First-principles data

Task: estimate the HSE result for MnFeZn4 (No. 123) (-0.8% uniaxial strain along [100]).
Answer: total magnetic moment per atom 1.17 Bohr magnetons per atom

Task: estimate the vdW-DF-C09 result for NiSnF6 (No. 148) (-3% uniaxial strain along [0001]) (remark: doubtful: it relaxed to a cell whose proportions differ from the given one's by over 8%).
Answer: total magnetic moment per atom 0.25 Bohr magnetons per atom

Task: estimate the LDA result for Co2MnFe (No. 123).
Answer: total magnetic moment per atom 2.20 Bohr magnetons per atom

Task: estimate the LDA result for ZrRu2N3 (No. 123).
Answer: total magnetic moment per atom 0.03 Bohr magnetons per atom

Q: What does GGA-PBEsol give for Mn2Fe2Ni (I4mm) (+0.5% uniaxial strain along [001]) (remark: doubtful)?
A: The total magnetic moment per atom is 0.85 Bohr magnetons per atom.

Q: What does r²SCAN-L give for Ba2FeSbO6 (No. 225) (remark: not the ground state)?
A: The total magnetic moment per atom is 0.50 Bohr magnetons per atom.

Q: What does GGA-PBEsol give for Sr2RuGaO6 (No. 225) (remark: not the ground state)?
A: The total magnetic moment per atom is 0.29 Bohr magnetons per atom.

Task: estimate the r²SCAN+rVV10 result for rhombohedral lanthanum ferrite (No. 167) (+1.2% biaxial strain in the (0001) plane).
Answer: total magnetic moment per atom 0.99 Bohr magnetons per atom
Experiment gives unstrained LaFeO3 (orthorhombic perovskite, Pnma) a saturation moment per atom of 0.0088 μB (single crystal, in a saturating field, weak ferromagnetic moment of canted antiferromagnet).

Task: estimate the r²SCAN result for Co2GaBiO6 (No. 146) (remark: not the ground state).
Answer: total magnetic moment per atom 0.36 Bohr magnetons per atom

Q: What does HSE give for Cu3Au-type Mn3Ge (-2% biaxial strain in the (001) plane)?
A: The total magnetic moment per atom is 3.20 Bohr magnetons per atom.
Experiment gives unstrained Mn3Ge (D0_22, I4/mmm) a saturation moment per atom of 0.23 μB (298 K, composition Mn3.4Ge).

Q: What does r²SCAN give for Mn2CoAl3 (No. 123)?
A: The total magnetic moment per atom is 0.87 Bohr magnetons per atom.

Task: estimate the r²SCAN result for MoRu2Co (P4/mmm) (on the lattice of TaRu2Co).
Answer: total magnetic moment per atom 0.12 Bohr magnetons per atom